Calculated properties

HfWCu in P4/nmm; HSE12; computed band gap: 0.00 eV
ordered ReSTe0.75Se0.25 in R3m, +0.5% biaxial strain in the (0001) plane; rMS-RPBEl (remark: doubtful: the gap is so narrow that the bands may be crossed or inverted); computed band gap: 0.03 eV